First-principles data

With r²SCAN+rVV10, we obtain for ZrCl4 adsorbed on a full inhibitor layer of aniline (bound by aniline → C6H6N* + ½ H2; 4.5 per nm²) on bare TiN(100) slab (1.78 nm² supercell) a minimum interatomic distance between Zr of the adsorbed molecule and C of the inhibitor layer of 2.89 angstrom, a z(Zr, precursor) − z(top heavy atom, undisturbed layer) of 2.5 angstrom and a net Bader charge on the adsorbed molecule of -0.07 e.